DFT results

According to vdW-DF3-opt2, SnGeSi [P3m1, #156] has a volume of 26.0 A^3/atom.
According to HSE06, KTlSn2Br6 [R3] has a volume of 40.5 A^3/atom.